DFT results

compound  space group  system  theory  remark  result  experimental value
O-deficient site (V_O) with added H close to the a-Al$_{2}$O$_{3}$/a-InGaZnO$_{4}$ interface  -  2.4 Å into the a-InGaZnO$_{4}$ from interface 1  r2SCAN  one site in one model; a nearby site is lower; a lower state of another sort isn't counted; a lower structure may be missing; the passivant doesn't stay bonded at the defect; includes a wider rearrangement of the stack; not checked against measurements  binding energy (positive if bound) relative to a free H atom (Fermi level at the VBM of amorphous InGaZnO4) 4.93 eV; binding energy (positive if bound) relative to a free H atom (Fermi level at mid-gap of amorphous InGaZnO4) 4.18 eV; binding energy (positive if bound) relative to a free H atom (Fermi level at the CBM of amorphous InGaZnO4) 3.42 eV  -
Si(100)-(2×1) with two F atoms per dimer, one at each end  -  surface Si atom (bonded to F and 2 Si, and to C of the adsorbate; 1.4 Å below the adsorbate-free surface's top heavy atom; one of 2 alike) beside reacted CO (inserted into a surface Si-Si bond), θ = 0.85 nm⁻²  HSE06 ΔSCF on r2SCAN+rVV10 geometries  other products may be lower  core-level Si 2p3/2 binding energy (from the vacuum level of the adsorbate-free surface, calibrated to one measured line) 106.87 eV; core-level Si 2p3/2 binding-energy shift (relative to the substrate's own line) 1.15 eV  -
cyclo[C(CH$_{2}$CH$_{3}$)(SiCl$_{2}$)CHCHCHCH]/CoSi$_{2}$(111) adsorption system (Si-terminated surface)  -  -  rev-vdW-DF2  -  net Bader charge on the adsorbate -1.91 e; work function change on adsorption (one adsorbate per 1.49 nm²) -0.32 eV; highest harmonic wavenumber of the adsorbate 3010 cm-1  -
gaseous Cu(acac)(OH2)  -  name: (acetylacetonato)(aqua)copper  binary-encounter-Bethe (BEB) theory on Hartree-Fock orbitals with an ωB97M-V threshold  not checked against measurements; its ionization threshold is unsure; Hartree-Fock's electronic state may differ from DFT's  peak total electron-impact ionization cross section 19.1 Å²; electron energy at the peak of the ionization cross section 92 eV  -
InGaZnO$_{4}$ (IGZO)  P2/m  O monovacancy (VO), cations ordered, O site, first shell of 3 In + 1 Zn with mean distance 2.12 Å, m$_{tot}$ = 0 μB at q = +2 and 1 μB at q = +1, metastable (not lowest-energy) state at q = +2  HSE06  one charge is never the lowest (negative U); from an extrapolated curve; such barriers missed their lab check, and real ones can be far lower  classical capture barrier from the configuration-coordinate curves (electron capture at charge +2) 0.07 eV; Marcus capture barrier (electron capture at charge +2) 0.07 eV; Marcus capture barrier (hole capture at charge +1) 0.74 eV  -
Rh (rhodium)  Fm$\bar{3}$m  free-standing (110) slab, 1.35 nm thick,, 10 ML thick  RPBE on rescaled r2SCAN geometries  functionals differ widely on its moments  largest atomic magnetic moment 0.00 μB  -
Ge (001) (2x1, otherwise H-covered, dimer partner of first atom: 1 Sb)  -  reaction Cl* + H* → HCl(g) (recombinative desorption) at neighbouring atoms of two dimers in one row (Ge-Cl and Ge-H), no H on Sb, 2.56 nm² surface cell  HSE06-D3(BJ)//r2SCAN+rVV10  not checked against measurements  reaction energy (to the separated products) 2.31 eV  -
gas-phase reaction InF3 → InF2 + F  -  -  PBE0-D3(BJ)  -  In-F distance to the leaving ligand in the reactant 1.919 Å; total Wiberg-Mayer bond order to the leaving ligand 0.68; relaxed force constant of the bond that breaks 374 N/m; Bader charge on the leaving ligand in the reactant -0.69 e; electronic dissociation energy to unrelaxed fragments 416 kJ/mol  -
a-SiO$_{2}$ with a surface OH coverage of 4.1 per nm²  -  reaction O-H* + Zr(NMe2)4 → O-Zr(NMe2)3* + HNMe2 (Zr(NMe2)4 = tetrakis(dimethylamido)zirconium) at a full inhibitor layer of acetic acid (bound by AcOH + OH* → C2H3O2* + H2O; 3.4 per nm²), at a gas pressure of 10 Pa, in a 1.45 nm² simulation cell  transition-state theory on ωB97M-V//r2SCAN+rVV10  not checked against measurements; from a constrained structure, not a true saddle; one patch of a glass that a learned potential made; the slab has a lower form; with estimated vibrations  log10 of the rate constant of the reaction from the adsorbed state in s⁻¹ (250 °C) 2.3  -
Al$_{2}$O$_{3}$ (amorphous)  -  reaction Al-O + H2O → Al-OH + H-O of one molecule with one Al-O bond, attack on Al bonded to 4 O, cleaving one typical 1.79 Å bond to O that links 3 Al, at 125° and 134° to that bond  r2SCAN on r2SCAN+rVV10 geometries  the same calculation in r2SCAN+rVV10 missed its lab check on reaction energies; a learned potential made the glass; other bonds change too; the search is unsure in glasses with a metal; the attacked bond doesn't fully break  reaction energy (from the free gas and the empty glass, negative if favourable) 0.68 eV  -
WSi$_{2}$ (tungsten disilicide)  I4/mmm  (001) face, outer planes as cut: W/Si/Si/W at depths of 0.0/1.3/2.6/3.9 Å, axes: 3.2 × 3.2 × 7.9 Å  RPBE//rev-vdW-DF2  not checked against measurements  work function 4.2 eV  WSi2 (I4/mmm): work function = 4.62 eV
Cl⁻ production by DEA to gas-phase BOCl$_{2}$ with BOCl as the neutral fragment  -  -  r2SCAN-D4//ωB97X-D3(BJ)  not checked against measurements  thermochemical threshold energy at 0 K -2.20 eV  -
electron-induced cleavage of a free Si$_{2}$HCl$_{5}$ molecule into neutral SiCl$_{3}$, the SiHCl$_{2}$⁺ fragment ion and 2 outgoing electrons  -  parent molecule: pentachlorodisilane  ωB97M-V//ωB97X-D3(BJ)  not checked against measurements  thermochemical threshold energy at 0 K 11.00 eV  -
zincblende Ge$_{0.5}$Si$_{0.5}$  -  Pb atom occupying a Ge lattice site (PbGe), ordered cell, neutral defect density 1e20 cm⁻³  HSE06 (partly with r2SCAN force constants) + T-matrix and Boltzmann transport  the same calculation in r2SCAN missed its lab check; the real, disordered material conducts heat much less well  mean phonon-defect scattering rate (0.5 THz) 0.038 ns⁻¹; mean phonon-defect scattering rate (1 THz) 0.98 ns⁻¹; mean phonon-defect scattering rate (1.5 THz) 17 ns⁻¹; mean phonon-defect scattering rate (2 THz) 290 ns⁻¹; mean phonon-defect scattering rate (3 THz) 54 ns⁻¹; mean phonon-defect scattering rate (4 THz) 53 ns⁻¹  -
CCHCHC adsorbate on W(110)  -  -  r2SCAN+rVV10//rev-vdW-DF2  the same calculation in rev-vdW-DF2 missed its lab check  formation energy (against CH4(g) and H2(g)) 2.81 eV  -
OSiO adsorbed on the Al/Ir-terminated IrAl(110) surface  -  -  r2SCAN+rVV10//rev-vdW-DF2  the same calculation in rev-vdW-DF2 missed its lab check  formation energy (against H2O(g), SiH4(g) and H2(g)) -2.66 eV  -
CH$_{2}$CH* → CH$_{2}$* + CH* on the Ni/Si-terminated NiSi(010) surface (b < a < c)  -  -  harmonic transition-state theory on optB88-vdW//rev-vdW-DF2  the same calculation in rev-vdW-DF2 missed its lab check on barriers; the surface itself rearranges; the barrier may be too low, as DFT didn't follow the whole path  log10 of the forward rate constant in s⁻¹ (200 °C) -1.3; log10 of the forward rate constant in s⁻¹ (300 °C) 1.2; log10 of the forward rate constant in s⁻¹ (400 °C) 2.9; log10 of the backward rate constant in s⁻¹ (300 °C, per site at unit coverages) -2.0  -
β-Si$_{3}$N$_{4}$(0001) with surface densities of 6.0 nm⁻² for NH$_{2}$ and 6.0 nm⁻² for NH  -  band of the twist of SiH2 bonded to I and N (mixed with the bend of NH bonded to two Si; skeletal bend at SiH2 bonded to I and N; one mode per cell) at the reacting site after the step N-H* + SiH2I2 → N-SiH2I* + HI, cell area 1.5 nm²  r2SCAN+rVV10  not checked against measurements; the product may have lower forms  infrared intensity (per cell, field normal to the surface) 30 km/mol  -
amorphous SiOCN with 11% H (modelled as Si40O40N18C10H14)  -  reaction Si-O + NH3 → Si-NH2 + H-O of one molecule with one Si-O bond, at one 1.64 Å bond picked as typical, with the attacked Si bonded to 4 O, and the leaving O to 2 Si at an angle of 114° to the bond  r2SCAN on r2SCAN+rVV10 geometries  barely checked against measurements; the glass is a bond-switching model; probably about 0.2 eV too low, to judge by coupled cluster on molecules; the search may have missed a lower form  transition-state energy (relative to the free gas and the empty glass) 2.15 eV; activation barrier (from the molecule's lowest state beside the bond) 2.26 eV  -
Ni2Si  Pnma  randomly placed Si vacancies, 6.2 per 100 lattice sites, or 19% of the Si sites  PBEsol  -  root-mean-square displacement of the atoms from their lattice sites 0.10 Å; largest principal strain against the perfect crystal at equal volume (in any cell, uncertain by up to 2 points) 0.9 %  -
Zn at the Ru/TiN coincidence phase boundary, (0001) plane of Ru against the N-terminated (111) plane of TiN  -  areal solute density 1/1.01 nm⁻², commensurate 16:13 surface cells, θ = 13.9°, ε(TiN) = 0.3%, 0.3%  r2SCAN  not checked against measurements; an idealized interface, with no sites tried inside the TiN  free-surface segregation energy from a substitutional site in bulk Ru (negative if bound) (solute on the Ru fracture surface) -1.22 eV  -
La/Nb co-doped tetragonal HfO$_{2}$ (P42/nmc) with 12.5% La and 12.5% Nb on the cation sites  -  relaxed lattice parameters and positions (zero stress), one Hf$_{24}$La$_{4}$Nb$_{4}$O$_{64}$ SQS, no configurational averaging  r2SCAN+rVV10  -  effective coordination number of La 7.9; mean bond length of La 2.426 Å; effective coordination number of Hf 6.6; mean bond length of Hf 2.142 Å; effective coordination number of Nb 4.5; mean bond length of Nb 1.925 Å  -
the aqueous cleavage of the Y-O bond of YF2(H2O)-OY(OH)2(H2O) (a cluster model of Y2O3) by HF2⁻  -  3 further explicit waters, etchant at 1 mol/L, a path on which the metal first binds the new group  ωB97M-V/C-PCM//B3LYP-D4  this method missed its lab check; rough, as its top isn't a saddle; the metal has fewer neighbors than in many solids, so may react far more easily than its film; the metal may hold too few waters; ωB97M-V's barriers on metals are below measured ones; forms with a further bridge, which can be much lower, were left out  Gibbs energy barrier at 25 °C (largest rise from the reactants or any minimum reached first) 59.1 kJ/mol; log10 of the Eyring rate per bond in s⁻¹ (25 °C, 1 mol/L of etchant) 2.4  -
gas-phase dissociation AlBr3(py)⁺ → AlBr2(py)⁺ + Br  -  py: pyridine  ωB97M-V//ωB97X-D3(BJ)  not checked against measurements  dissociation energy at 0 K 0.93 eV  -